Calculated properties

1. gas-phase oxidative addition of SiH4 to Rh(CH2CHCH2)(CO) to form RhH(CH2CHCH2)(SiH3)(CO): ωB97X-D3(BJ) (remark: the bond is only partly broken in the product) Si–H distance in the product (broken bond) 1.83 angstrom, Mayer bond order between the formerly bonded Si and H atoms in the product 0.39, Rh-Si distance in the product (new bond) 2.31 angstrom, MBO of the newly formed Rh–Si bond in the product 0.80, Rh-H distance in the product (new bond) 1.61 angstrom, MBO of the newly formed Rh–H bond in the product 0.57
2. SiO2 glass, one Kr atom, single-cell bottleneck in a ring containing 9 silicon and 9 oxygen atoms, center-to-nearest-atom distance 2.18 Å in the pristine glass, closest approach 2.70 Å between Kr and O, evaluated at the transition state: r²SCAN+rVV10 (remark: a learned potential made the glass) rigid-host harmonic ω_max of the guest 200 cm^-1, 2nd largest harmonic wavenumber of the guest species with the host immobilized 90 cm^-1
3. gas-phase reaction cyclo[CH2CH2CH2CH2CHCH] → cyclo[CH2CH2CH2CHCHCH] + H: ωB97M-V//PBE0-D3(BJ) (remark: not checked against measurements) ΔHr(T = 298 K) 348.7 kJ mol⁻¹
4. amorphous In-Ga-Zn oxide (In:Ga:Zn = 2:1:1), O atom (bonded to 2 In and 1 Zn; 3.34 Å from the defect) at an O vacancy holding one H (charge +1; as H on metal; the missing O was bonded to 4 In; nearest metals In at 2.0 Å, In at 2.3 Å, In at 2.5 Å, In at 2.7 Å and In at 3.6 Å): HSE06 on r²SCAN geometries (remark: such values missed their lab check; a learned potential made the glass; the sign means little, as η is near 1) electric quadrupole coupling constant C_Q of the O-17 nucleus -3.48 MHz
5. amorphous Si3N4 film surface with NH2 and NH site densities of 4.3 and 4.3 nm⁻², respectively, reaction N-H* + Hf(NMe2)4 → N-Hf(NMe2)3* + HNMe2 (Hf(NMe2)4 = tetrakis(dimethylamido)hafnium) at a full inhibitor layer of 1,2,4-triazole (bound by triazole + NH2* → C2H2N3* + NH3; 3.4 per nm²), cell footprint 1.16 nm², gas pressure set to 10 Pa: transition-state theory on r²SCAN+rVV10 (remark: not checked against measurements; its edge-sharing tetrahedra may be unusually reactive; no saddle was found; one patch of a glass that a learned potential made; the products lie above the transition state; the slab has a lower form; with estimated vibrations) log₁₀ of the net reaction rate per surface site (s⁻¹) at 150 °C, side reactions ignored -8.2, log₁₀ of the net reaction rate per surface site (s⁻¹) at 250 °C, side reactions ignored -7.9, log₁₀ of the net reaction rate per surface site (s⁻¹) at 350 °C, side reactions ignored -7.6
6. Mn substituting for Ru at the coincidence interface of RuAl(110) with N-terminated TiN(111), one solute atom per 1.64 nm², matched at 13:21 surface cells, rotated by 11.3°, TiN strained by 1.7% and -1.2%: PBEsol (remark: the same calculation in r2SCAN missed its lab check; an idealized interface, with no sites tried inside the TiN) Rice-Wang ΔW_sep per solute, solute retained on the cleaved RuAl surface (< 0 embrittling) 0.36 eV
7. lone Al atom on a free-standing 1H-MoS2 sheet, one layer thick, with Re substituting for one Mo: r²SCAN+rVV10 (remark: this method missed its lab check) maximum binding energy over all sites, relative to the free atom (positive = bound) 1.85 eV, energy of the transition state for crossing the sheet, with the free atom as zero 0.82 eV, formation energy at the most stable site, referenced to bulk Al 1.89 eV, ΔETS for passing through the sheet (ref. bulk Al) 4.55 eV, ΔE at the most stable site, relative to an adatom on the defect-free sheet -0.27 eV, transition-state energy for passing through the sheet, relative to an adatom on the pristine sheet 2.39 eV
8. InGaZnO4 in the amorphous phase, Ga atom (bonded to 4 O; 3.57 Å from the defect) at an O vacancy holding two H (charge +2; as one H on metal and a hydroxyl; the missing O was bonded to 3 In and 1 Zn; nearest metals In at 1.8 Å, Zn at 2.0 Å, In at 2.4 Å, In at 2.6 Å and Ga at 3.5 Å): LAK on r²SCAN geometries (remark: such values missed their lab check; a learned potential made the glass; includes a lasting rearrangement of the glass) ⁷¹Ga NMR quadrupolar coupling parameter C_Q -12.9 MHz
9. the reaction hfac* → CF3C(O)CC(CF3)O* + H* on Ru(0001), hfac: hexafluoroacetylacetonate: rev-vdW-DF2 (remark: this method missed its lab check) reaction barrier measured from the adsorbed reactant 0.89 eV
10. splitting of chemisorbed HBr into bromine and hydrogen adatoms on Mo(110) pre-covered by bromine at 6.2 atoms/nm², A = 1.12 nm²: optB88-vdW//rev-vdW-DF2 (remark: the same calculation in rev-vdW-DF2 missed its lab check on clean surfaces' barriers; any barrier to entering the layer is left out; the saddle is mainly another motion than the bond's breaking) apparent activation energy relative to the gas-phase reactant -0.43 eV
11. gaseous Se(iPr)⁻, singlet, anion of: isopropylselenium: ωB97X-D3(BJ) zero point energy (ZPE) 2.541 eV
12. amorphous In-Ga-Zn oxide (In:Ga:Zn = 3:1:2), Zn atom (bonded to 4 O; 3.47 Å from the defect) at an O vacancy holding one H (charge +1; as H on metal; the missing O was bonded to 2 In and 2 Zn; nearest metals Zn at 1.8 Å, In at 2.1 Å, In at 2.5 Å, Zn at 2.6 Å and In at 3.1 Å): r2SCAN (remark: not checked against measurements; a learned potential made the glass; without the cell's charged background, about 0.2 eV higher per unit of positive charge; with the core hole its sign may differ) initial-state Zn 1s core-level shift (CLS) from the mean Zn binding energy in the defect-free film 0.09 eV, initial-state contribution to the Zn 1s binding energy shift, referenced to the same atom with no defect present -0.03 eV
13. V_O–H complex near the a-HfO2/a-In3GaZn2O8 interface, depth in a-In3GaZn2O8 = 6.4 Å, relative to interface 1: HISS (remark: one site in one model; a lower structure may be missing; the passivant doesn't stay bonded at the defect; not checked against measurements) hydrogen binding energy (positive when bound, relative to the free atom) for EF at the bottom of the conduction band of amorphous In3GaZn2O8 2.13 eV
14. single Co adatom on Cu(111) with 0.25 ML In substituted into the top layer: RPBE (remark: the same calculation in r2SCAN+rVV10 missed its lab check on metal adatoms; the added element's arrangement is assumed) adatom binding energy relative to the free atom (negative = bound) -2.651 eV
15. gaseous Ga2(NiPr2)2H4, from the crystal with space group C2/c, 2 formula units per primitive cell, hypothetical packing copied from the Al analogue: rev-vdW-DF2 electric dipole moment 0.00 D, lowest harmonic vibrational wavenumber 7 cm^-1, mean r(Ga–N) 2.047 angstrom
16. Ti(CH3)2Cp2 adsorbed on Si-terminated C49-TiSi2(021) (axes a < c < b): rev-vdW-DF2 (remark: this method missed its lab check on binding energies) ΔG_ads (harmonic approximation, 200 °C, 10 Pa) 0.17 eV, ΔG_ads (harmonic approximation, 300 °C, 10 Pa) 0.45 eV, ΔG_ads (harmonic approximation, 400 °C, 10 Pa) 0.74 eV